Calculated properties

Formula, Space group, Case, Theory, Remark, Result, experimental value
AuAg₂Mg₂, "C2/m, monoclinic", Au-197 Mossbauer data, DFT-r2SCAN, -, QS(Au) -1.28 mm/s; zz component of the Au electric-field-gradient tensor in its principal axis system -11.6 ×10²¹ V/m²; electric field gradient asymmetry η at the gold nucleus 0.49, -
Ti₂O₃ (112̄0)/NbAs (001) junction, -, -, r²SCAN+rVV10, the work of separation and contact potential missed their lab checks, work of separation W_sep 1.06 J/m2; work function of Ti₂O₃ minus that of NbAs -0.75 eV, -
Ir₂PtTe₆, "C2/m, monoclinic", -, r²SCAN+rVV10, -, zz component of the Pt electric-field-gradient tensor in its principal axis system -5.02 ×10²¹ V/m²; electric field gradient asymmetry η at the platinum nucleus 0.68; zz component of the Ir electric-field-gradient tensor in its principal axis system -9.23 ×10²¹ V/m²; electric field gradient asymmetry η at the iridium nucleus 0.31; Ir quadrupolar coupling magnitude 182 MHz; position of the highest-frequency peak in the iridium NQR spectrum 92.6 MHz, -
ordered W₀.₇₅Mo₀.₂₅S₂, "P6̄m2, hexagonal", hole carriers, r²SCAN with spin–orbit coupling, "The undoped crystal's own electrons and holes change the coefficient by 10 μV/K or more up to 10¹⁸ per cm³ at 900 K, and the second set's often at heavier doping and lower temperature too. Those values hang on the gap, and on giving electrons and holes the same relaxation time. r2SCAN usually makes a gap too narrow", maximum power factor per unit relaxation time (PF/τ) at room temperature 4.9 ×10¹⁰ W/(m K² s); maximum power factor per unit relaxation time (PF/τ) at 600 K 13 ×10¹⁰ W/(m K² s); maximum power factor per unit relaxation time (PF/τ) at 900 K 24 ×10¹⁰ W/(m K² s), -
wurtzite GaSb, P63mc, Sb on Ga's site, DD-RSH-CAM, further charges may be stable, E(2+/+) - E_VBM 0.24 eV; E_CBM - E(2+/+) 0.52 eV; E(+/0) - E_VBM 0.30 eV; E_CBM - E(+/0) 0.46 eV, -
amorphous Ga9Se82S9, -, -, r²SCAN with HSE06's shift, -, theoretical Tauc gap energy E_T 1.490 eV, -
ordered W₀.₅Mo₀.₅Se₁.₅S₀.₅, "P6̄m2, hexagonal", electrons as charge carriers, HSE06 with spin–orbit coupling, -, peak relaxation-time-normalized power factor at 600 K with S at least 100 μV K⁻¹ in absolute value 8.2 ×10¹⁰ W/(m K² s); peak relaxation-time-normalized power factor at 900 K with S at least 100 μV K⁻¹ in absolute value 13 ×10¹⁰ W/(m K² s), -
PdNiI₄, "C2/m, monoclinic", -, r²SCAN+U+rVV10, -, E above hull 67 meV atom⁻¹; mass density 5.89 g/cm^3; E_form (SOC) -0.197 eV per atom, -
Ga₁₂Ir₆Ba, "R3̄m, rhombohedral", -, DFT-r2SCAN, -, zz component of the Ir electric-field-gradient tensor in its principal axis system -9.40 ×10²¹ V/m²; electric field gradient asymmetry η at the iridium nucleus 0.84, -
Pd₉Mn₂Ta, "P4/mmm, tetragonal", -, r²SCAN with spin–orbit coupling, -, magnetic anisotropy energy density -0.39 MJ/m³; anisotropy energy E_ani -0.22 meV per magnetic atom, -
Ag₂PF₆, "C2/c, monoclinic", -, DFT-r2SCAN, -, fraction of incident sunlight absorbed by an opaque specimen 72 %; visible light transmission (VLT) through a 10 nm film 99 %, -
AuCaSrSi₃, "Fmmm, orthorhombic", Au-197 Mossbauer data, DFT-r2SCAN, -, QS(Au) 4.06 mm/s; zz component of the Au electric-field-gradient tensor in its principal axis system 38.2 ×10²¹ V/m²; electric field gradient asymmetry η at the gold nucleus 0.12, -
monoclinic AlNbO4, C2/m, interstitial Nb, r²SCAN with HSE06 band edges, -, E(5+/4+) - E_VBM 2.03 eV; E_CBM - E(5+/4+) 2.65 eV; E(4+/3+) - E_VBM 2.19 eV; E_CBM - E(4+/3+) 2.48 eV; E(3+/2+) - E_VBM 2.90 eV; E_CBM - E(3+/2+) 1.78 eV, -
majindeite (Mo₃Mg₂O₈), -, "niobium substitutional on molybdenum (NbMo), under the most favorable growth conditions for the defect", r²SCAN with HSE06 band edges, -, E_form at the VBM (q = +1) -0.05 eV; E_form at the VBM (q = 0) 1.05 eV; E_form at the VBM (q = -1) 2.92 eV, -
IrCoHf₂, "Fm3̄m, cubic", -, r²SCAN with spin–orbit coupling, -, orbital moment μ_L of Hf with magnetisation parallel to [1 1 1̄] -0.006 μ_B; orbital moment μ_L of Hf with magnetisation parallel to [1 1̄ 0] 0.006 μ_B, -
CsHgSbTe3, Cmc21, -, r²SCAN+rVV10, -, Hg quadrupolar coupling magnitude 119 MHz; position of the highest-frequency peak in the mercury NQR spectrum 62.5 MHz, -
cesium tetrafluoroantimonate(III) (CsSbF₄), "Pbam, orthorhombic", "barium substitutional on cesium (BaCs), Wyckoff position 4h (0.14, 0.76, 0.5), at the chemical potential limit most favourable to the defect", r²SCAN with HSE06 band edges, -, defect formation enthalpy with the Fermi energy at midgap 0.64 eV, -
Sn₄AuCu₂, "R3̄m, rhombohedral", Au-197 Mossbauer data, DFT-r2SCAN, -, QS(Au) -1.19 mm/s; zz component of the Au electric-field-gradient tensor in its principal axis system -11.2 ×10²¹ V/m²; electric field gradient asymmetry η at the gold nucleus 0.00, -
BaTe₂F₁₀, "C2/c, monoclinic", "fluorine self-interstitial (Fᵢ), under the most favorable growth conditions for the defect", r²SCAN+rVV10 with HSE06 band edges, -, E_form at the VBM (q = +1) -0.55 eV, -
SnCo₂FeN, "P4/mmm, tetragonal", -, r²SCAN with spin–orbit coupling, -, m_orb(Sn) for M ∥ a 0.002 μ_B, -
CaV₂O₁₀P₂, "Fdd2, orthorhombic", -, r²SCAN+U, -, √⟨u²⟩ per Cartesian component for Ca at 298 K 0.097 Å; √⟨u²⟩ per Cartesian component for V at 298 K 0.063 Å; √⟨u²⟩ per Cartesian component for P at 298 K 0.060 Å; √⟨u²⟩ per Cartesian component for O at 298 K 0.083 Å, -
Hg₃RbF₉, "P6/mmm, hexagonal", -, DFT-r2SCAN, -, Hg quadrupolar coupling magnitude 63.5 MHz; position of the highest-frequency peak in the mercury NQR spectrum 34.8 MHz, -
Sn₂Fe₃Ge, "P6/mmm, hexagonal", -, r²SCAN with spin–orbit coupling, -, magnetic anisotropy energy density 0.074 MJ/m³; anisotropy energy E_ani 0.016 meV per magnetic atom, -
Al₂Rh₄FeSc, "P4/mmm, tetragonal", -, r²SCAN with spin–orbit coupling, -, m_L(Fe) with spins along the c direction 0.065 μ_B; m_L(Rh) with spins along the c direction 0.016 μ_B; m_orb(Fe) for M ∥ a 0.052 μ_B; m_orb(Rh) for M ∥ a 0.014 μ_B, -
CrTiGe, "Pnma, orthorhombic", -, r²SCAN with spin–orbit coupling, -, magnetic anisotropy energy density 0.030 MJ/m³; anisotropy energy E_ani 0.0086 meV per magnetic atom, -
CrCo2Pt9, P4/mmm, -, DFT-r2SCAN, -, E above hull 3 meV atom⁻¹, -
Cu (001)/SiO₂ (111) (α-cristobalite structure) interface, -, -, r²SCAN+rVV10 with HSE06 band edges, -, n-type Schottky barrier 2.21 eV, "Cu on SiO2 (amorphous): Schottky barrier for electrons = 3.8 eV (film, metal Fermi level to SiO2 conduction band edge)"
Cu₃GeF₈, "C222, orthorhombic", -, DFT-HSE06, -, size of the largest magnetic moment inside any copper atomic sphere 0.51 μ_B, -
a-Ti₀.₈Si₀.₂O₂ in contact with 1L-MoS₂, -, -, DFT-r2SCAN, a learned potential made the glass; this method failed its lab check, density of the insulating layer 2.712 g/cm^3; high-frequency dielectric constant of the insulator 3.551, -
BaNb₂O₁₁P₂, "R3̄c, rhombohedral", electrons as charge carriers, HSE06 with spin–orbit coupling, -, maximum power factor per unit relaxation time (PF/τ) at room temperature 26 ×10¹⁰ W/(m K² s); maximum power factor per unit relaxation time (PF/τ) at 600 K 36 ×10¹⁰ W/(m K² s); maximum power factor per unit relaxation time (PF/τ) at 900 K 41 ×10¹⁰ W/(m K² s), -
Ca3PtO6, R-3, -, DFT-HSE06, -, size of the largest magnetic moment inside any platinum atomic sphere 0.81 μ_B; size of the largest magnetic moment inside any oxygen atomic sphere 0.18 μ_B, -
SnCo₆Y₁₂, "Im3̄, cubic", -, DFT-r2SCAN, -, spin-wave bandwidth 341 meV, -